DFT results

Rh₂SrSi₂ in #139 by DFT (r2SCAN) => plasma frequency ω_p 4.33 eV, r.m.s. Fermi speed 7.01 ×10⁵ m/s, interconnect figure of merit ρλ 19.2 ×10⁻¹⁶ Ω m², lowest Drude plasma frequency 3.88 eV, maximum plasma frequency 5.11 eV, product of resistivity and electron mean free path along the most favourable axis 16.1 ×10⁻¹⁶ Ω m²